First-principles data

PBE+U run on monoclinic K5VO5 (C2/c) finished: E_f = -1.92 eV atom⁻¹